first-order quasi-harmonic phonons in HSE06 (with r²SCAN's k-mesh correction) predicts that Pt2TiO6 (P42/mnm) has a HSE06 volume at room temperature including vibrational effects of 10.67 Å^3/atom and an absolute ratio of negative- to positive-Grüneisen mode contributions to thermal expansion at room temperature (HSE06) of 10 %. HSE06 with independent particles, at long wavelengths predicts that CaBiF6 (R-3) has a HSE06 independent-particle birefringence in the long-wavelength limit of 0.009 and a HSE06 independent-particle refractive index in the long-wavelength limit of 1.52. DFT-r2SCAN gives a (101)-oriented surface of Ta3Os (P4/mmm) a specific surface energy of 3.16 J/m^2. DFT-r2SCAN gives a (211)-oriented surface of AgCdAuGeTe4 (I-4) a specific surface energy of 0.27 J/m^2. DFT-r2SCAN predicts that ordered Cd0.25Zn0.75Sb2 (C2) has a calculated density of 5.49 g cm⁻³, a signed distance to the hull of all other phases (positive above) of 12 meV/atom and an E_coh per atom of 2.23 eV atom⁻¹. r²SCAN+rVV10 gives ordered Sn0.2Ge0.8Se (Pnma) a modulus of rigidity (G) of 20 GPa and a Young modulus of 49 GPa. DFT-PBEsol predicts that β-molybdenum monoboride has a net spin moment of 0.00 μ_B/atom. PBEsol, with HSE06's band energies predicts that TlNdS2 (R-3m) (carriers: electrons) has a mobility of electrons along the most favourable axis, calculated with full matrix elements of 17 cm²/Vs, a μn in the basal plane of a hexagonal, trigonal or tetragonal structure of 17 cm²/Vs, a μe ∥ c in a uniaxial crystal of 8 cm²/Vs, a weighted electron mobility μ(m*_DOS/me)^(3/2) of 66 cm²/Vs, an electron transport lifetime τtr of 9 fs and an abs(S) at ne = 10¹⁸ cm⁻³ (same model) of 610 μV K⁻¹. Boltzmann equation in r²SCAN predicts that LaCuO2 (P63/mmc) (temperature: 300) has a lattice thermal conductivity (κxx + κyy + κzz)/3 at room temperature (r2SCAN, BTE) of 13.85 W m-1 K-1, a smallest principal value of the lattice thermal conductivity tensor at room temperature from the Boltzmann transport equation with r²SCAN of 12.71 W m-1 K-1, a max-to-min anisotropy ratio of the phonon thermal conductivity at room temperature from r²SCAN BTE calculations of 1.27, a r2SCAN BTE mode-averaged phonon linewidth normalized by frequency at room temperature of 2.49 % and a ratio of coherence conductivity κc to total lattice thermal conductivity κL at room temperature (BTE with the r2SCAN functional) of 0.97 %. DFT-HSE06 gives Mg4P6ON12 (I-43m) a calculated band gap of 5.33 eV. DFT-r2SCAN predicts that tetragonal perovskite TiSnO3 (P4mm) has a modulus of rigidity (G) of 41 GPa and a Young modulus of 103 GPa. Boltzmann equation in the hybrid HSE06 predicts that NbSbO5 (Imma) (temperature: 300) has a HSE06 lattice thermal conductivity κ_lat at room temperature, averaged over x, y and z of 16.6 W m-1 K-1, a smallest eigenvalue of κ_lat (HSE06, phonon BTE, T = 300 K) of 7.84 W m-1 K-1, a max-to-min anisotropy ratio of the phonon thermal conductivity at room temperature from HSE06 BTE calculations of 3.60, an average phonon broadening relative to mode frequency at room temperature from the BTE with the HSE06 hybrid functional of 2.00 % and an off-diagonal fraction κOD/κL at room temperature from phonon Boltzmann transport at the HSE06 level of 4.00 %. DFT-r2SCAN gives ZnHfF6 (R-3) a calculated density of 5.11 g cm⁻³, a signed distance to the hull of all other phases (positive above) of 10 meV/atom and an E_coh per atom of 5.15 eV atom⁻¹. r²SCAN+rVV10 predicts that Pb6ZrTe8 (Fm-3m) (remark: without LO-TO splitting) has a top zone-centre optical mode of 146 cm^-1. DFT-r2SCAN gives CaN4 (I4/mmm) a ΔEf of -0.33 eV atom⁻¹. r²SCAN+rVV10 predicts that SrPbSe2 (R-3m) has an effective hole mass mh* along the direction of smallest mass of 0.42 m0, a largest principal effective mass of holes of 0.44 m0, a hole density-of-states effective mass of 0.39 m0, an energy separation between the highest and second-highest valence bands at the VBM k-point of 0.79 eV, a minimum splitting between the top two valence bands near the VBM of 0.69 eV and a splitting between the spin-up and spin-down valence band maxima of 0.00 eV.